First-principles data

PBEsol+DMFT run on V₃Se₂ (#139) finished: largest lasting moment of a d shell in the paramagnet = 0.191 μB, largest instantaneous moment of a d shell = 1.895 μB, mass enhancement of the quasiparticles = 1.289
SevenNet-0 (machine-learned potential) run on Hf₃Si₂ (#127), Pt at the Hf position (4-fold site), site fraction 1/24 finished: substitution energy = 0.2 eV
r2SCAN+rVV10 run on SnGe2Te3 (P3m1) finished: lattice constant a = 4.258 Å, lattice constant c = 11.07 Å
DFT-r2SCAN run on VCr₂Mn (#216), neutral Cr vacancy (next to 4 Cr and 4 V), 32-atom simulation cell (remark: doubtful) finished: density of states within about 0.4 eV of the Fermi level = 0.439 states/eV per atom, spin polarisation near the Fermi level = 15.47 %, net spin moment of the cell = 3.457 μB, largest spin moment on one atom = 3.120 μB
AM05 run on BaOsF6 (R-3), (11-20) surface, 11.2 Å film finished: work function = 4.8 eV
DFT-HSE06 run on δ-Pd₂Al₃, Y at the Pd position, site fraction 1/18 finished: density of states within about 0.4 eV of the Fermi level = 0.205 states/eV per atom
optB86b-vdW run on BiTe₂ (#12), atomically thin sheet, layer count 1 finished: theoretical smallest direct gap = 0.994 eV
DFT-r2SCAN run on MgLaCuP2 (P3m1), (11-20) surface, 4.1 Å film finished: surface energy = 0.9 J/m²
HSEsol run on Sc₆Ru₅Sn(001) surface (#71), 13.5 Å thin film finished: density of states within about 0.2 eV of the Fermi level = 0.530 states/eV per atom
DFT-r2SCAN run on Sc4AlN3 (P63/mmc) finished: density of states within about 0.4 eV of the Fermi level = 0.235 states/eV per atom
DFT-HSE06 run on Rb₂BaO₂ (#12), F at the O position, site fraction 1/14 finished: theoretical widest gap near the Fermi level = 0.434 eV
r2SCAN+rVV10 run on Ga₂Al₅N₇ (#160), C at the N position (site 1 of 7), 14.3% C doping (remark: doubtful) finished: theoretical widest gap near the Fermi level = 1.634 eV
DFT-PBEsol run on Ag₂CuInSe₄ (#121) finished: energy of formation = -0.1 eV per atom
DFT-HSE06 run on RbKSe₅(010) surface (#8), 16.8 Å thin film (remark: doubtful: the cells may differ in a second way, such as a distortion that only some of them made, so their differences needn't come from the stated change) finished: electron affinity = 3.0 eV
DFT-r2SCAN run on Sc₅PtNi₄ (#123) finished: lattice constant a = 3.190 Å, lattice constant c = 15.76 Å, density = 6.777 g/cm³, mean distance to the nearest neighbour = 2.745 Å, shortest distance between two atoms = 2.734 Å
DFT-r2SCAN run on Cd₃HgSe₃Te (#156), Sb at the Cd position (site 1 of 3), 16.7% Sb doping finished: mean distance from the doped site to its 4 nearest neighbours = 2.993 Å, change in volume per atom = 0.802 %